Calculated properties

VCoSi in Pnma by PBEsol+DMFT at 600 K with a fixed double counting, paramagnetic => paramagnet's gap by DMFT 0.0 eV, mass enhancement by DMFT 1.39, electronic heat capacity coefficient γ by DMFT, per formula unit 3.8 mJ/(mol K²), instantaneous local moment by DMFT 1.915 μB, lasting local moment by DMFT 0.28 μB